Simulation summary

We ran r2SCAN+rVV10 on the reaction Hf(NMe2)4 → HfC8H24N4(H)* (in which the surface's O-H bond parts, with what it took from the surface in brackets; Hf(NMe2)4 = tetrakis(dimethylamido)hafnium) at a full inhibitor layer of hexamethyldisilazane (bound by SiMe3(NHSiMe3) + H* → SiC3H9* + SiC3H11N; 2.5 per nm²), less one molecule per cell, on amorphous HfO2 with 6.7 OH per 100 Å² of surface (1.19 nm² surface unit cell) (remark: one patch of a glass that a learned potential made) and found that its r‡(N–H) for the reacting atoms is 1.32 Å and its r‡(O–H) for the reacting atoms is 1.20 Å.